{"compound": "ceria (CeO2)", "space_group": "Fm-3m", "system": "vanadium (V, which isn't a vacancy) on Ce's site", "method": "HSE06", "dNN(V–O) at q = +2 [Å]": 1.74, "off-center displacement of V (charge state +2) [Å]": 0.02, "dNN(V–O) at q = +1 [Å]": 1.74, "off-center displacement of V (charge state +1) [Å]": 0.00, "dNN(V–O) at q = -1 [Å]": 2.09, "off-center displacement of V (charge state -1) [Å]": 0.30}